Computed values

Formula & Functional & Remark & Result \\
\hline
Mo(N(CH3)2)2 adsorbed on Mo(110) & rev-vdW-DF2 & - & shortest Mo(adsorbate)–Mo(surface) bond length 2.45 angstrom; shortest N-Mo distance (adsorbate N, surface Mo) 2.20 angstrom; Mo-N bond length of the adsorbed species 2.14 angstrom; C-N bond length of the adsorbed species 1.48 angstrom \\
Mo(HF)NF$_3$(ads) on β-Mo$_2$N(001) (Mo/N-term.) & rev-vdW-DF2 & some starts fell apart, so it may be short-lived & shortest Mo(adsorbate)–Mo(surface) bond length 2.71 angstrom; shortest F-Mo distance (adsorbate F, surface Mo) 2.09 angstrom; shortest N-Mo distance (adsorbate N, surface Mo) 2.00 angstrom; longest molybdenum-fluorine bond length in the adsorbate 2.48 angstrom; F-H bond length of the adsorbed species 0.98 angstrom; Mo-N bond length of the adsorbed species 1.79 angstrom \\